VPBr, sheet by HSE (remark: doubtful: the run may have ended in a false, metastable or unconverged electronic or spin state) → total magnetic moment per atom 0.33 μB/atom
C15 ZrZn₂ in Fd3̄m, No. 227, uniaxial strain ε = -3% along [001] by GGA-PBE → electronic DOS in a window of about ±0.2 eV centered on the Fermi energy 1.200 states/eV per atom